Simulation summary

r2SCAN ΔSCF on r2SCAN+rVV10 geometries run on amorphous Al2O3 with 7.2 F per nm², surface Al atom (bonded to F and 4 O, and to F of the adsorbate; 3.3 Å below the adsorbate-free surface's top heavy atom) beside intact adsorbed BF3, coverage 0.90 per nm² (remark: its lab check passed, but had no case like this; one small patch, and a learned potential made the glass; the surface is metastable, as it has a lower form; its calibration, in a metal, may not carry over; a bond of the surface opens) finished: Al 2p3/2 binding energy (referenced to the vacuum level of the adsorbate-free surface, calibrated to one measured line) = 81.57 eV
r2SCAN ΔSCF on r2SCAN+rVV10 geometries run on bare NiAl(110), surface Al atom (bonded to 6 Ni and 4 Al, and to Cl of the adsorbate; level with the adsorbate-free surface's top heavy atom) beside reacted SiHCl3 (split into Cl2HSi (on Ni) and Cl (on Al and Ni)), coverage 1.08 per nm² (remark: its lab check passed, but had no case like this; its calibration, in a metal, may not carry over; other products may be lower) finished: Al 2p3/2 binding energy (referenced to the Fermi level, calibrated to one measured line) = 72.94 eV
RPBE ΔSCF on r2SCAN+rVV10 geometries run on clean RuAl(110), surface Al atom (bonded to 6 Ru and 2 Al, and to O of the adsorbate; level with the adsorbate-free surface's top heavy atom; one of 2 alike) beside reacted RuO4 (split into O2Ru (on Al and Ru) and 2 × O (on Al and Ru)), coverage 1.00 per nm² (remark: its lab check passed, but had no case like this; its calibration, in a metal, may not carry over; other products may be lower) finished: Al 2p3/2 binding energy (referenced to the Fermi level, calibrated to one measured line) = 72.06 eV